Simulation summary

1. the gas-phase dissociative ionization e⁻ + PH(NEtMe)2 → PH(NEtMe)⁺ + NEtMe + 2 e⁻: B2GP-PLYP-D3(BJ)//ωB97X-D3(BJ) (remark: not checked against measurements) thermochemical threshold at 0 K 9.33 eV